Q: What does hybrid DFT (HSE06) give for Bi2Ba5O2 in #12?
A: The theoretical E_gap is 1.44 eV.

Q: What does DFT (r2SCAN) give for ZnDy in #221?
A: The formation enthalpy is -0.40 eV atom⁻¹.

Q: What does HSE06 with spin-orbit coupling give for HgCu2SiS4 in #31?
A: The offset of the lowest direct bandgap above the fundamental bandgap (HSE06 hybrid functional with spin–orbit interaction) is 0.00 eV and the HSE06 band gap reduction due to spin-orbit coupling is 0.00 eV.

Task: estimate the DFT (r2SCAN) result for CrHfSi in #62 (spin polarization neglected).
Answer: volumetric mass density 9.56 g/cm³, atomization energy per atom 5.37 eV atom⁻¹ and DOS at the Fermi level 0.459 per eV per atom

Task: estimate the hybrid DFT (HSE06) result for ZnRb2H4 in #62.
Answer: theoretical E_gap 5.19 eV

Task: estimate the DFT (r2SCAN) result for a NbTi2Si(130) slab in #63.
Answer: surface formation energy 2.16 J/m^2

Task: estimate the DFT (r2SCAN) result for B20 CoGe in P213.
Answer: volumetric mass density 9.05 g/cm³, formation energy ΔEcp relative to the most competing phases 84 meV/atom, atomization energy per atom 4.32 eV atom⁻¹ and DOS at the Fermi level 0.25 per eV per atom
When CoGe (Ni3Sn4 type, C2/m) is measured, the density is 8.24 g/cm³ (pycnometric).

Q: What does r2SCAN+rVV10 give for an Al2SbAs(112) slab in #115?
A: The surface formation energy is 0.81 J/m^2.

Q: What does DFT (r2SCAN) give for Co4Mn3Ge in #166?
A: The highest magnetic moment on any atom is 3.12 μ_B, the μ0M is 1.65 T, the absolute spin polarisation at the Fermi level is 96 % and the energy by which FM order is favored over the best competing order is 13 meV per magnetic atom.

Q: What does PBEsol+DMFT at 600 K with a fixed double counting, paramagnetic give for Mn2Al3 in P4132?
A: The energy gap from paramagnetic DMFT is 0.0 eV, the mass renormalisation factor within DMFT is 1.94, the Sommerfeld coefficient γ per formula unit from DMFT is 11.8 mJ/(mol K²), the largest instantaneous local magnetic moment along one axis from DMFT is 2.28 μ_B and the long-time μ_loc (DMFT) is 1.00 μ_B.
Experimentally, Mn2Al3 (phase not stated) has a band gap of 0 eV (metallic, no gap).

Q: What does DFT (r2SCAN) give for Ta2ZnO6 in #44?
A: The bulk modulus B is 192 GPa.

Task: estimate the DFT (r2SCAN) result for MgHfO3 in R-3.
Answer: volumetric mass density 7.30 g/cm³, formation energy ΔEcp relative to the most competing phases 60 meV/atom and atomization energy per atom 6.76 eV atom⁻¹